BaC6Ta4 in P4/mmm, in the BaTa4O6 lattice | DFT (r2SCAN) | incompressibility 281 GPa